Calculated properties

Formula  Space group  Case  Functional  Remark  E_surf [J m-2]
ordered In₀.₄Ga₀.₆As (100) surface  I4̄m2  6.2 Å thick film  PET-MAD-S 1.6 (machine-learned potential)  -  0.7
Cs₂TeI₆ (111) surface  Fm3̄m  13.4 Å thick film  SCAN  doubtful: it includes the strain energy of another functional's geometry  0.1
Zr₂PtNi (010) surface  Amm2  6.7 Å thick film  DFT-PBEsol  -  2.0
RuO₂ (100) surface  P4₂/mnm  11.2 Å thick film  SevenNet-0 (machine-learned potential)  -  1.4
TaW  Cmme  (110) surface, 5.2 Å film  PET-OMAD-S (machine-learned potential)  -  3.3
Cd2SSe  P3m1  (11-20) surface, 8.4 Å film  DFT-PBEsol  -  0.3
Rb₄IrAuC₄ (112̄0) surface  P3̄m1  8.3 Å thick film  DFT-PBE  -  0.3
chalcopyrite CuInSe₂ (110) surface  I4̄2d  8.2 Å thick film  PET-OMat-S (machine-learned potential)  -  0.3
h-TiAl₂ (010) surface  -  12.1 Å thick film  DFT-PBEsol  -  1.7
ThCr2Si2-type SrCo2P2  I4/mmm  (101) surface, 10.6 Å film  DFT-PBEsol  -  1.3
Pd₂Ni₃ (100) surface  C2/m  3.7 Å thick film  MACE-MPA-0 (machine-learned potential)  -  1.8
In₂AlAs₃ (010) surface  Imm2  18.9 Å thick film  DFT (LDA)  doubtful: it includes the strain energy of another functional's geometry  0.7